{"formula": "intermetallic NbMo₃Al₄", "sg": "No. 107", "xc": "HSE", "formation energy [eV per atom]": -0.23}
{"formula": "BeCd2O3", "sg": "Cmc21", "case": "(110) surface, 5.0 Å film", "xc": "HSE12", "calculated band gap [eV]": 2.86}
{"formula": "HfCrFeAl", "sg": "F-43m", "xc": "MACE-MPA-0 (machine-learned potential)", "remark": "without LO-TO splitting", "highest zone-center phonon [cm⁻¹]": 280}
{"formula": "hafnium zirconium niobium nitride (HfZr₄NbN₆)", "sg": "No. 156", "case": "substitutional oxygen impurity at the nitrogen site (site 5 of 6), 1-in-18 replacement", "xc": "GGA-PBEsol", "density of states within about 0.4 eV of the Fermi level [states/eV per atom]": 0.341}